{"compound": "hexagonal Al₂Ti₆Ge", "space_group": "P6̄2m", "method": "r2SCAN", "remark": "metallic, and in good metals electrons carry most of the heat", "bulk over shear modulus": 1.91, "longitudinal sound speed [km/s]": 6.72, "transverse sound speed [km/s]": 3.73, "mean sound speed [km/s]": 4.15, "Debye temperature [K]": 483, "minimum lattice thermal conductivity [W/(m K)]": 1.2}
{"compound": "NaCaF3", "space_group": "Pnma", "method": "r2SCAN + SOC", "valence spin splitting [meV]": 0.00, "valence spin splitting coefficient α [eV Å]": 0.00, "conduction spin splitting [meV]": 0.00, "conduction spin splitting coefficient α [eV Å]": 0.00}
{"compound": "NiZrF6", "space_group": "Fm-3m", "method": "r2SCAN+U shifted to the HSE06 gap", "refractive index at long wavelengths": 1.46, "electronic permittivity": 2.13, "refractive index at 589 nm": 1.47, "Abbe number": 63, "onset of direct absorption at 1 per μm [eV]": 7.16, "calculated onset above band gap [eV]": 0.54}
{"compound": "CuGe2P3", "space_group": "Cc", "method": "r2SCAN", "electron density of states mass [m_e]": 0.32, "effective density of conduction states at 300 K [per cm³]": 4.6e+18, "distance to the next conduction band [eV]": 0.45, "hole mass [m_e]": 0.25, "hole density of states mass [m_e]": 0.51, "effective density of valence states at 300 K [per cm³]": 9e+18, "experimental value": "CuGe2P3 (F-43m): hole mass = 0.56 m_e (optical effective mass, p-type, Hall and infrared reflectivity)"}